First-principles data

When Ga$_3$Fe$_{19}$GeTe$_4$ (space group #25) is calculated with r2SCAN meta-GGA, the weighted surface energy γ̄ (Wulff shape) is 0.98 J m-2, the flatness of the Wulff polyhedron is 1.02, the elongation of the Wulff shape is 1.53 and the energy of formation of a 5 nm nanocrystal is 0.109 eV atom⁻¹.
We ran band alignment (HSE06, as a correction to r2SCAN+rVV10) on the (010) facet of GeSi$_{17}$C$_{18}$ (space group #6) (against: Si) and found that its HSE06 electron injection barrier from Si is 1.13 eV, its hole barrier Φ$_h$ from Si at the HSE06 level is 0.77 eV and its HSE06 limiting injection barrier from Si is 0.77 eV.